First-principles data

alpha-Al2O3 (R-3c, no. 167), germanium substituting for aluminum neighboring an oxygen interstitial, charge 0, spin 1/2, about C1 symmetry, nucleus: O with 1 Ge at 1.84 Å, 1 O at 1.85 Å and 2 Al at 1.90 to 2.02 Å, part of the defect, 1.85 Å from the atom with the most spin | DFT-HSE06 (remark: this charge is never the stable one) | local p-channel spin population (PAW-sphere projection) 0.383 electrons
AlN, lithium substituting for aluminum neighboring silicon substituting for aluminum, charge 0, spin 1/2, about C1 symmetry, nucleus: N with 4 Al at 1.89 to 1.90 Å, 2.88 Å from the atom with the most spin | DFT-HSE06 | local p-channel spin population (PAW-sphere projection) 0.032 electrons
monoclinic HfO2 (P21/c, no. 14), lutetium substituting for hafnium neighboring copper at an interstitial site, charge -1, spin 1/2, about C1 symmetry, nucleus: O with 4 Hf at 2.08 to 2.30 Å and 1 Cu at 2.22 Å, 2.22 Å from the atom with the most spin | DFT-HSE06 (remark: this charge is never the stable one) | local p-channel spin population (PAW-sphere projection) 0.045 electrons